Ti2HfCN2 (P-3m1, trigonal) by LAK -> density of states within about 0.4 eV of the Fermi level 0.310 states/eV per atom
A15 Ti3Sb, Pb substituting for Sb (Pb_{Sb}), 1-in-8 replacement by DFT (PBEsol) -> density of states within about 0.4 eV of the Fermi level 1.464 states/eV per atom
Ni3Cd3S4 (Pm, monoclinic), P substituting for S (P_{S}) (next to 1 Ni), with 25% phosphorus by SCAN -> density of states within about 0.4 eV of the Fermi level 0.448 states/eV per atom
aluminum (Fm-3m, cubic) by DFT (PBEsol) -> density of states within about 0.4 eV of the Fermi level 0.412 states/eV per atom
ordered Hf0.5Ti0.5Si (P21/m, monoclinic), Mn substituting for Hf (Mn_{Hf}), 1-in-8 replacement by DFT (PBE) -> density of states within about 0.4 eV of the Fermi level 0.423 states/eV per atom, spin polarisation near the Fermi level 8.24 %, net spin moment of the cell 2.836 μB, largest spin moment on one atom 2.791 μB
B4N3As (Pmm2, orthorhombic), Ge substituting for B (Ge_{B}) (next to 4 N), with 6.25% germanium by DFT-LDA (remark: doubtful) -> density of states within about 0.4 eV of the Fermi level 0.065 states/eV per atom
HfTa2C3 (P-3m1, trigonal) by DFT (PBE) -> density of states within about 0.4 eV of the Fermi level 0.286 states/eV per atom
delta-molybdenum mononitride (P63mc, hexagonal), C substituting for N (C_{N}) (site 2 of 2), 1-in-16 replacement by r2SCAN meta-GGA -> density of states within about 0.4 eV of the Fermi level 0.384 states/eV per atom